Calculated properties

crystal & space group & case & theory & remark & surface energy [J/m²] \\
\hline
Ti$_{5}$Co & P6$_{3}$/mmc, #194 & (10$\bar{1}$0) surface, thickness t = 14.1 Å & HSE & doubtful: it includes the strain energy of another functional's geometry & 1.80 \\
CoCrP$_{2}$ & P2$_{1}$/m, #11 & (001) surface, thickness t = 5.8 Å & GGA-PBEsol & - & 2.22 \\
CaHe$_{2}$ZrF$_{6}$ & Fm$\bar{3}$m, #225 & (110) surface, thickness t = 12.1 Å & r²SCAN & - & 0.57 \\
Sc$_{2}$ZnAl & P4/mmm, #123 & (110) surface, thickness t = 9.3 Å & PET-MAD-S 1.6 (machine-learned potential) & - & 1.48 \\
MgLaPd2 & R-3m & (11-20) surface, 9.0 Å film & GGA-PBEsol & - & 1.17 \\
ZrTa$_{3}$Ga$_{2}$ & Fmm2, #42 & (110) surface, thickness t = 6.7 Å & HISS & doubtful: it includes the strain energy of another functional's geometry & 2.61 \\
PbSnSTe & Cm, #8 & (010) surface, thickness t = 10.7 Å & LDA & doubtful: it includes the strain energy of another functional's geometry & 0.51 \\
Cs$_{2}$HgClBr$_{3}$ & Immm, #71 & (100) surface, thickness t = 8.2 Å & r²SCAN & - & 0.16 \\